Computed values

Q: What does r2SCAN shifted to the HSE06 gap give for RTA (rubidium titanyl arsenate)?
A: The onset of direct absorption at 1 per μm is 4.86 eV, the calculated onset above band gap is 0.02 eV, the onset of direct absorption at 10 per μm is 4.95 eV, the direct absorption at 589 nm is 0.00 per μm and the efficiency of an ideal solar cell 0.5 μm thick by direct absorption is 0.0 %.

Q: What does r2SCAN+U give for monoclinic copper pyrovanadate (C2/m, no. 12)?
A: The formation energy is -1.78 eV per atom.

Task: estimate the r2SCAN+U+rVV10 result for WF5 (C2/c).
Answer: Curie temperature 2.2 K, mean field temperature 9.6 K, Curie Weiss temperature 9.6 K, magnon bandwidth 10 meV, spin wave stiffness 2.9 meV Å² and exchange stiffness 0.01 pJ/m

Task: estimate the r2SCAN shifted to the HSE06 gap result for Eu2GeS4 (P21).
Answer: refractive index at 589 nm (along b) 2.68, refractive index at 589 nm (nearly perpendicular to the bc plane) 2.72 and refractive index at 589 nm (at 9° from c) 3.03